Computed values

compound & system & theory & remark & result \\
\hline
a-Al₅₀N₅₀ & copper incorporated on the aluminum site, average over sites & HSE06 & this method missed its lab check in oxides; a learned potential made the glass & vertical level position in the gap measured from EV, charge change 0 to -1 1.69 eV; vertical defect level below Ec, charge state 0 to -1 1.87 eV; vertical level position in the gap measured from EV, charge change -1 to -2 3.21 eV; vertical defect level below Ec, charge state -1 to -2 0.31 eV; vertical level position in the gap measured from EV, charge change -2 to -1 1.50 eV; vertical defect level below Ec, charge state -2 to -1 2.01 eV \\
a-Al₂₈.₅₇Mg₁₄.₂₉O₅₇.₁₄ & chromium incorporated on the magnesium site, average over sites & HSE06 & this method missed its lab check; a learned potential made the glass; often inside a band & vertical level position in the gap measured from EV, charge change +1 to +2 -0.54 eV; vertical defect level below Ec, charge state +1 to +2 5.73 eV \\
amorphous Si3N4 & Cr on Si's site, mean over sites & HSE06 & this method missed its lab check in oxides; a learned potential made the glass & vertical level position in the gap measured from EV, charge change +1 to 0 2.21 eV; vertical defect level below Ec, charge state +1 to 0 1.96 eV \\
a-Al₄₀O₆₀ & chromium incorporated on the aluminum site, average over sites & HSE06 & this method missed its lab check; a learned potential made the glass; only 2 of 6 sites gave a value & vertical level position in the gap measured from EV, charge change +3 to +2 1.39 eV; vertical defect level below Ec, charge state +3 to +2 4.08 eV \\
a-W₂₅O₇₅ & chromium incorporated on the tungsten site, average over sites & HSE06 & this method missed its lab check; a learned potential made the glass & vertical level position in the gap measured from EV, charge change -2 to -1 1.37 eV; vertical defect level below Ec, charge state -2 to -1 2.39 eV \\
a-Zr₃₃.₃₃O₆₆.₆₇ & chromium incorporated on the zirconium site, average over sites & HSE06 & this method missed its lab check; a learned potential made the glass & vertical level position in the gap measured from EV, charge change -1 to 0 0.60 eV; vertical defect level below Ec, charge state -1 to 0 4.61 eV; vertical level position in the gap measured from EV, charge change -1 to -2 5.11 eV; vertical defect level below Ec, charge state -1 to -2 0.07 eV; vertical level position in the gap measured from EV, charge change -2 to -1 2.28 eV; vertical defect level below Ec, charge state -2 to -1 2.93 eV \\